- SmRu2 (R-3m, #166): DFT-PBE formation energy -0.19 eV per atom
- BaNiSn3 (I4mm): DFT-PBE density 7.00 g/cm³, energy above competing phases -24 meV/atom, cohesive energy 3.71 eV/atom, states at Fermi level 0.41 per eV per atom
- TiTaN2 (P63/mmc): DFT (r2SCAN) largest atomic moment 0.28 μB, magnetisation 0.13 T, size of the spin polarisation at Fermi level 5 %, lead of parallel spins over the best other order 3 meV per magnetic atom
- LuCoBe (Pnma): DFT (r2SCAN) formation energy -0.11 eV per atom
- CuF3 (R-3c): DFT-PBE calculated least direct gap 0.87 eV
- LuHf2TaO8 (Fmm2, #42): DD-r²SCANH with spin-orbit coupling excess of the least direct gap over the band gap by DD-r2SCANH 0.14 eV
- BaY2ZnO5 (Pnma): hybrid DFT (HSE06) calculated least direct gap 4.71 eV
- K3NiO2(SeO3) (P-1, #2): r²SCAN+U density 2.87 g/cm³, energy above competing phases 90 meV/atom
- FeIBr (Cm, #8): r²SCAN+U formation energy -0.61 eV per atom
- BaCaP2Se6 (P2_1, #4): hybrid DFT (HSE06) calculated least direct gap 3.20 eV
- RbMn3AlO8 (R-3m, #166), compare: structure: BEEF-vdW formation energy in BEEF-vdW -2.029 eV per atom, spread of the formation energy over BEEF-vdW's ensemble 0.246 eV per atom, spread of the energy above the lower structure in its try's report 52 meV per atom, share of the ensemble in which it lies below the lower structure in its try's report 53 %
- Cs5Cd2Tl10 (Amm2): r²SCAN+rVV10 net magnetic moment 0.00 μB per atom